DFT results

We ran PBEsol on hexagonal molybdenum phosphide and found that its DOS within ~0.2 eV of E_F is 0.388 states/eV per atom and its Fermi velocity averaged over the Fermi surface is 6.253 10⁵ m/s. We ran PW91 on MnP-type nickel monosilicide (Pnma) and found that its DOS within ~0.2 eV of E_F is 0.286 states/eV per atom.